* A-La$_{2}$O$_{3}$, vacancy–Ge defect pair (VO–GeLa), charge 0, spin 1/2, on the O site with 4 La at a mean 2.39 Å, about Cs symmetry, nucleus: La with 7 O at 2.40 to 2.74 Å, 5.59 Å from the atom with the most spin: DD-PBE0 on HSE06 geometries (remark: this charge is never the stable one; the isotropic part lacks core polarization) isotropic HFCC for lanthanum-139 10.1 MHz, axial component T of the ¹³⁹La A-tensor (A∥ = a$_{iso}$ + 2T) 1.11 MHz